First-principles data

| Crystal | Space group | System | Functional | Remark | Result |
|---|---|---|---|---|---|
| Y4InSe2S | No. 139 | - | HSE06 hybrid DFT | - | volume per atom 24.7 Å^3/atom |
| Hf4Nb2TiC7 | Imm2 | V substituting for Nb (site 1 of 2), 1 in 4 | DFT (PBEsol) | - | near-Fermi-level density of states (DOS, window half-width ≈ 0.4 eV) 0.273 states/eV per atom |
| (100) In2Al3P2As3 surface | No. 5 | 13.6 Å slab | PET-OMAD-S (machine-learned potential) | - | surface formation energy 1.00 J/m² |
| (100) Fe4RhPd4 surface | No. 139 | 7.9 Å slab | DFT (PBEsol) | - | surface formation energy 2.14 J/m² |
| (100) Ti2VGe2 surface | No. 127 | 6.5 Å slab | r2SCAN+D3(BJ)-ATM | - | near-Fermi-level density of states (DOS, window half-width ≈ 0.2 eV) 0.524 states/eV per atom; spin polarization around the Fermi energy -35.95 %; highest spin moment of any atom 2.225 μB |
| (100) TlHBr2 surface | No. 140 | 7.3 Å slab | HISS | - | calculated band gap 4.14 eV |
| Y3AuZn2 | P4/mmm | - | PET-OMat-S (machine-learned potential) | - | B0 64 GPa |
| In7GaP6As2 | No. 156 | Pb-for-In substitution (PbIn) (site 7 of 7), substitution level 1/21 | r2SCAN+rVV10+SOC | doubtful | substitution energy 1.67 eV |